Simulation summary

We ran PBEsol+D3(BJ) on In5N4Sb (space group I-4) and found that its atomic volume is 18.1 Å3/atom. We ran PET-OMAD-S (machine-learned potential) on Ti2CuAl5 (space group P4/mmm) and found that its atomic volume is 15.3 Å3/atom. We ran r2SCAN meta-GGA on ordered Mg0.5Cd0.5Cu (space group Fm-3m) (remark: without LO-TO splitting) and found that its highest-frequency Γ mode without LO–TO splitting is 254 cm^-1. When ordered BeSiP1.5Sb0.5 (space group C2) is calculated with PBEsol+SOC, the hole conductivity effective mass (directional harmonic mean) is 0.254 m0 and the maximum zone-centre vibrational frequency of the computational cell is 592.1 cm^-1.